First-principles data

r²SCAN predicts that LaNi2B2 [C2/c] has a G-modulus of 52.5 GPa, an E of 141 GPa, a Poisson's ratio of 0.35, a density ρ of 7.03 g/cm^3, an inverse volume compressibility of 152 GPa and an AU of 1.1.